Q: What does r2SCAN give for Hf6CN [P-31c]?
A: The interband ε_2 at 3 eV is 11 and the interband ε_2 at 5 eV is 6.6.

Task: estimate the r2SCAN result for Sc2Rh5CuSi2 (scandium rhodium copper silicide) [P4/mbm].
Answer: interband ε_2 at 0.5 eV 60, interband ε_2 at 0.75 eV 39, interband ε_2 at 1 eV 29, interband ε_2 at 1.25 eV 31, interband ε_2 at 1.5 eV 33 and interband ε_2 at 2 eV 24

Q: What does r2SCAN give for CaLa2Pd3 intermetallic [P4/mmm]?
A: The interband ε_2 at 3 eV is 8.0 and the interband ε_2 at 5 eV is 8.5.

Task: estimate the r2SCAN result for La2Rh3Ir intermetallic [R-3m].
Answer: interband ε_2 at 0.5 eV 68, interband ε_2 at 0.75 eV 62, interband ε_2 at 1 eV 53, interband ε_2 at 1.25 eV 55, interband ε_2 at 1.5 eV 47 and interband ε_2 at 2 eV 25